Calculated properties

Formula & Space group & Theory & Result \\
\hline
Al2 Au1 Pd4 Y1 & I4/mmm & DFT (r2SCAN) & ρλ along the worst axis 43.0 ×10⁻¹⁶ Ω m² \\
Ca2Au3Ga2 & C2/m & DFT (r2SCAN) & ρλ along the worst axis 29.0 ×10⁻¹⁶ Ω m² \\
U3Co4Ge7 & I4/mmm & DFT (r2SCAN) & ρλ along the worst axis 47.1 ×10⁻¹⁶ Ω m²; degree of transport spin polarisation -26 % \\
Pd2 Si2 Zr1 & Cmc2$_1$ & DFT (r2SCAN) & ρλ along the worst axis 30.2 ×10⁻¹⁶ Ω m² \\
Sr6P3O & Cmc21 & r2SCAN+rVV10 & ρλ along the worst axis 153 ×10⁻¹⁶ Ω m²; degree of transport spin polarisation 38 % \\
Bi1 Pd9 Zn2 & P4/mmm & DFT (r2SCAN) & ρλ along the worst axis 15.2 ×10⁻¹⁶ Ω m² \\
ordered SrHf$_{0.5}$Zr$_{0.5}$As$_2$ & P2/m & DFT (r2SCAN) & ρλ along the worst axis 118 ×10⁻¹⁶ Ω m² \\
In4 Rh1 Y5 & P4/mmm & DFT (r2SCAN) & ρλ along the worst axis 54.1 ×10⁻¹⁶ Ω m²; degree of transport spin polarisation -5 % \\
Cu1 La6 Te5 & C2/m & r2SCAN+rVV10 & ρλ along the worst axis 44.0 ×10⁻¹⁶ Ω m² \\
Au2 Mg9 Sr1 & I4$_1$/amd & DFT (r2SCAN) & ρλ along the worst axis 35.6 ×10⁻¹⁶ Ω m² \\
Ca1 Cu1 Si2 Zn1 & I$\bar{4}$m2 & DFT (r2SCAN) & ρλ along the worst axis 20.7 ×10⁻¹⁶ Ω m² \\
ordered Y$_2$AgGa$_{0.5}$Al$_{0.5}$ & R$\bar{3}$m & DFT (r2SCAN) & ρλ along the worst axis 22.3 ×10⁻¹⁶ Ω m² \\